Computed values

formula	case	method	remark	difference in gas-referenced transition-state energy between the covered and clean surfaces (covered − clean) [eV]
reaction Ir(C2H4)2(acac)* → Ir(CH3C(O)CC(CH3)O)(C2H4)2* + H* on Ir(111) precovered with 5.6 CO per nm²	1.61 nm² cell, acac: acetylacetonate	optB88-vdW//rev-vdW-DF2	the same calculation in rev-vdW-DF2 missed its lab check on clean surfaces' barriers; the barrier may be too high, as the path starts above the reactants' lowest state; it binds differently on the clean surface	1.20
Al(C<sub>2</sub>H<sub>5</sub>)<sub>3</sub>* → Al(C<sub>2</sub>H<sub>5</sub>)<sub>2</sub>* + C<sub>2</sub>H<sub>5</sub>* on I-precovered (5.2 nm⁻²) Al/Sc-terminated Al<sub>3</sub>Sc(111)	slab cell with a surface area of 1.16 nm²	optB88-vdW//rev-vdW-DF2	the same calculation in rev-vdW-DF2 missed its lab check on clean surfaces' barriers; the saddle has no imaginary mode on a rigid slab; it binds differently on the clean surface	0.80
reaction Si2H6* → SiH3SiH2* + H* on Si-terminated C54-TiSi2(111) precovered with 3.9 (Cp) per nm²	slab cell with a surface area of 1.82 nm²	RPBE//rev-vdW-DF2	the layer has a lower arrangement that the search missed; the saddle has no imaginary mode on a rigid slab; getting through the layer probably has a higher barrier; it binds differently on the clean surface; the clean surface's cell may differ in width	1.36
the reaction SiHCl3* → SiHCl2* + Cl* on Ni-terminated δ-Ni2Si(100) (axes b < a < c) precovered with 13.4 Si per nm²	1.05 nm² cell	rev-vdW-DF2	this method missed its lab check on clean surfaces' barriers; it binds differently on the clean surface	1.33